First-principles data

We ran PBE on Cu$_4$NCl (space group P$\bar{4}$3m) and found that its electron effective mass is 0.54 electron masses. We ran GW (G0W0 from PBE) on rhombohedral KNbO3 (space group R3m) and found that its computed band gap is 3.8 eV. When ordered SnS$_{0.5}$Se$_{0.5}$ (space group R$\bar{3}$m) is calculated with r2SCAN, the computed band gap is 0.0 eV. We ran LAK on V$_2$MnFe (space group P4/mmm) (remark: doubtful) and found that its density of states within about 0.2 eV of the Fermi level is 0.490 states/eV per atom, its mean Fermi velocity is 3.961 10⁵ m/s, its spin polarisation near the Fermi level is 54.03 % and its largest spin moment on one atom is 2.567 μB. When GeTi$_2$O$_6$ (space group C2) is calculated with mBJ (remark: doubtful), the electron effective mass is 2.16 electron masses. We ran mBJ on CdSnSiGeO$_7$ (space group P1) (+2.4% strain along [010], no Poisson relaxation) and found that its electron effective mass is 0.40 electron masses. When γ-Ge$_3$N$_4$ (space group Fd$\bar{3}$m) is calculated with PBE0@PBE, the computed smallest direct gap is 4.204 eV. When ordered Ta$_{0.5}$Nb$_{0.5}$C (space group Pmm2) is calculated with PBEsol, the volume is 11 Å³ per atom. We ran PBE on Li$_2$NbBiO$_6$ (space group R3) (+2% strain along [0001], no Poisson relaxation) and found that its computed smallest direct gap is 1.794 eV. When Ta$_2$N (space group P$\bar{3}$m1) (uniaxial [0001] strain of -3.6%) is calculated with PBEsol, the density of states within about 0.2 eV of the Fermi level is 0.344 states/eV per atom, the mean Fermi velocity is 6.851 10⁵ m/s, the energy relative to the unstrained cell is 16.66 meV/atom and the uniaxial stress, positive in tension is -11.66 GPa. We ran rVV10 on Ga4TeSe3 (space group P3m1) (+2.25% uniaxial strain along [11-20]) (remark: without LO-TO splitting) and found that its highest zone-center phonon is 277 cm⁻¹. We ran SCAN on ordered Ta$_{1.5}$Nb$_{0.5}$C (space group P2/m) and found that its density of states within about 0.4 eV of the Fermi level is 0.279 states/eV per atom. When Na6FeB4O10 (space group P-1) is calculated with PBE+U, the formation energy is -2.4 eV per atom. We ran Buckingham (force field) on rutile TiO$_2$ (space group P4$_2$/mnm) (uniaxial [001] strain of -2%) and found that its lowest optical phonon at the zone centre (negative if imaginary) is 144.8 cm⁻¹. We ran HSE06@PBE on WZ GaAs (strained +2.25% in shear between [11$\bar{2}$0] and [1$\bar{1}$00]) and found that its computed smallest direct gap is 1.136 eV. When unstrained GaAs (F-43m) is measured, the band gap is 1.43 eV (bulk). We ran PBE on C40 VSi$_2$ (biaxially strained by +1% in the (0001) plane) and found that its computed band gap is 0.0 eV. As measured, unstrained VSi2 (P6222) has a band gap of 0 eV (a metal, no gap). When TiTaCo$_6$ (space group P4/mmm) is calculated with LDA, the bulk modulus is 276 GPa. We ran PBE on ordered AuGaSe$_{0.5}$Te$_{1.5}$ (space group Fmm2) (with the lattice vectors of In$_2$Ga$_2$SeTe$_3$) and found that its computed band gap is 0.0 eV. We ran r2SCAN+rVV10 on GaB2Sb2P (space group Amm2) and found that its density is 4.391 g/cm³, its mean distance to the nearest neighbour is 2.081 Å, its lattice constant a is 7.578 Å, its lattice constant b is 3.653 Å and its lattice constant c is 19.99 Å. We ran PBE+D3(BJ) on PbSiCl$_6$ (space group C2) (uniaxial [100] strain of -2.4%) and found that its hole mass (harmonic mean over directions) is 2.442 m_e, its energy relative to the unstrained cell is 0.935 meV/atom and its uniaxial stress, positive in tension is -0.394 GPa. When PdHgPb4 (space group I422) (-1% uniaxial strain along [001]) is calculated with rSCAN, the density of states within about 0.2 eV of the Fermi level is 0.394 states/eV per atom. We ran r2SCAN+D3(BJ)-ATM on ZnO (uniaxial [1$\bar{1}$00] strain of -2%) and found that its electron effective mass is 0.19 electron masses. Experimentally, unstrained ZnO (P63mc) has an electron mass of 0.24 m_e (298 K). We ran r2SCAN+rVV10 on ordered Hf$_{0.5}$Ti$_{0.5}$S$_2$ (space group P2/m) and found that its lowest optical phonon at the zone centre (negative if imaginary) is 68.35 cm⁻¹. When Ga$_6$AsSb$_5$ (space group Cm) is calculated with PBEsol, the formation energy is -0.1 eV per atom.